Calculated properties

With PBEsol, we obtain for L12 FeNi3 [Pm-3m] a ρ of 9.086 g cm⁻³, an average nearest-neighbor distance ⟨d_NN⟩ of 2.465 angstrom, a unit cell dimension a of 3.487 angstrom, an average distance from Ni to its 12 nearest neighbors of 2.465 angstrom and an average distance from Fe to its 12 nearest neighbors of 2.465 angstrom. As measured, it has a = 3.555 Å (L1_2).

Calculations on Ti4Mo3WC4N4 [P3m1, trigonal] with PBE yield a ρ of 7.759 g cm⁻³, an average nearest-neighbor distance ⟨d_NN⟩ of 2.167 angstrom, a unit cell dimension a of 5.823 angstrom, a cell length c of 5.591 angstrom, an average distance from W to its 6 nearest neighbors of 2.156 angstrom and an average distance from Mo to its 6 nearest neighbors of 2.163 angstrom.

Calculations on CdInGaSe4 [I-4] with PBE yield a ρ of 5.125 g cm⁻³, an average nearest-neighbor distance ⟨d_NN⟩ of 2.516 angstrom, a unit cell dimension a of 5.858 angstrom, a cell length c of 11.57 angstrom, an average distance from Ga to its 4 nearest neighbors of 2.456 angstrom and an average distance from In to its 4 nearest neighbors of 2.641 angstrom.

With r2SCAN, we obtain for La2YAlO6 [P2_1, monoclinic] a ρ of 5.439 g cm⁻³, an average nearest-neighbor distance ⟨d_NN⟩ of 2.018 angstrom, a unit cell dimension a of 7.237 angstrom, a unit-cell parameter b of 5.498 angstrom, a cell length c of 7.745 angstrom and a lattice parameter β (conventional cell) of 104.0 deg.